compound & space group & case & method & result \\
\hline
orthorhombic YRhIn$_2$ & Cmcm, no. 63 & +0.8% biaxial strain in the (100) plane & PBEsol & lowest q = 0 optical phonon frequency ν$_{opt}$ (minus sign if imaginary) 81.33 cm-1 \\
rhombohedral Ba$_4$N$_2$HCl & R$\bar{3}$m, no. 166 & - & optPBE-vdW & lowest q = 0 optical phonon frequency ν$_{opt}$ (minus sign if imaginary) 25.95 cm-1 \\
hexagonal Nb$_4$AuSiC$_2$ & P$\bar{6}$m2, no. 187 & - & PBEsol & lowest q = 0 optical phonon frequency ν$_{opt}$ (minus sign if imaginary) 81.62 cm-1; 300 K lattice-scattering resistivity in the basal plane 41.96 μΩ-cm; e-ph resistivity at 300 K (I ∥ c) 84.10 μΩ-cm; EPC constant λ 0.662; mean free path l$_e$ of conduction electrons at 300 K 3.189 nm \\
orthorhombic WAlS$_4$ & Cmmm, no. 65 & - & MACE-MPA-0 (machine-learned potential) & lowest q = 0 optical phonon frequency ν$_{opt}$ (minus sign if imaginary) -106.5 cm-1 \\
cubic RhSn$_2$ & Fm$\bar{3}$m, no. 225 & -2% biaxial strain in the (001) plane & HISS & lowest q = 0 optical phonon frequency ν$_{opt}$ (minus sign if imaginary) 136.9 cm-1 \\
tetragonal ZnAgCu & I4mm, no. 107 & - & PBEsol & lowest q = 0 optical phonon frequency ν$_{opt}$ (minus sign if imaginary) 138.4 cm-1; 300 K lattice-scattering resistivity in the basal plane 4.333 μΩ-cm; e-ph resistivity at 300 K (I ∥ c) 5.737 μΩ-cm; EPC constant λ 0.300; mean free path l$_e$ of conduction electrons at 300 K 17.26 nm \\
monoclinic Ta$_4$NbW & C2/m, no. 12 & +1.6% biaxial strain in the (010) plane, other dimensions held & PET-OMAD-S (machine-learned potential) & lowest q = 0 optical phonon frequency ν$_{opt}$ (minus sign if imaginary) 91.55 cm-1 \\
rhombohedral MgSnCl$_6$ & R$\bar{3}$, no. 148 & - & PBEsol & lowest q = 0 optical phonon frequency ν$_{opt}$ (minus sign if imaginary) 84.83 cm-1; direction-averaged optical dielectric constant 3.835; static refractive index n(0) averaged over directions 1.958 \\